Simulation summary

Compound	Symmetry	Functional	Colour CIELAB (L*)	Colour CIELAB (a*)	Colour CIELAB (b*)	Colour CIELAB (C*)
Sc3Zr3MnAs2	P-62m	r²SCAN	76	-1	5	5